DFT results

crystal; space group; system; method; reciprocal of the direction-averaged inverse hole effective mass [m_e]
Mg2AsBiO6; R3; on the lattice of Mg2ScBiO6; MS0; 2.374